WC gives Ag2Au2SnSb [No. 99] a computed E_gap of 0.00 eV.